| Formula | Case | Functional | Remark | Lower limit of log10 of the uptake rate on H-terminated Ge over that on SiO2 (400 °C) | Lower limit of log10 of the uptake rate on H-terminated Ge over that on SiO2 (500 °C) | Lower limit of log10 of the uptake rate on H-terminated Ge over that on SiO2 (600 °C) | Upper limit of log10 of the uptake rate on H-terminated Ge over that on SiO2 (400 °C) | Upper limit of log10 of the uptake rate on H-terminated Ge over that on SiO2 (500 °C) | Upper limit of log10 of the uptake rate on H-terminated Ge over that on SiO2 (600 °C) |
|---|---|---|---|---|---|---|---|---|---|
| H-Ge(100) (2×1, singly terminated dimer atoms) relative to a-SiO₂ at a surface OH coverage of 4.1 nm⁻² | initial uptake of AsH3 with no inhibitor, 10 Pa precursor partial pressure | transition-state theory on r2SCAN+rVV10 (no better than guessing on published processes) | this method missed its lab check on sticking probabilities; first steps on ideal surfaces, not a film's selectivity; one patch of a glass that a learned potential made; the limits are for a further step that takes 1 s or no time; the slab has a lower form; this approach missed its lab check on selectivity; uptake on H-terminated Ge may be too low | 1.8 | 1.6 | 1.5 | 5.8 | 5.1 | 4.5 |